DFT results

α-cristobalite SiO2(101) with 4.9 single silanols per nm², reaction O-Mo(NMe2)3* + H2O → O-Mo(NMe2)2(OH)* + HNMe2 (co-reactant's ligand exchange; following O-H* + Mo(NMe2)4 → O-Mo(NMe2)3* + HNMe2; the grafted Mo is bonded to one O of the surface), 1.63 nm² cell
functional: rev-vdW-DF2//r2SCAN+rVV10
remark: not checked against measurements
pre-reaction adsorption energy, negative when bound: -0.60 eV
reaction energy from separated reactants to separated products: 0.18 eV

otherwise H-covered Si(001)-2×1, reaction Si3H8(g) → Si2H5* + SiH3* (dissociative adsorption) at neighbouring atoms of two dimers in one row (bare Ge and bare Ge), 2.36 nm² cell
functional: r2SCAN+rVV10
remark: not checked against measurements
pre-reaction adsorption energy, negative when bound: -0.54 eV
reaction energy relative to the separated reactants: -2.39 eV

otherwise H-covered Si(110), reaction GeH4(g) → GeH3* + H* (dissociative adsorption) at two top atoms that surface each other across a trough (bare Si and bare Si), 1.25 nm² cell
functional: rev-vdW-DF2//r2SCAN+rVV10
remark: not checked against measurements
pre-reaction adsorption energy, negative when bound: -0.28 eV
reaction energy relative to the separated reactants: -2.47 eV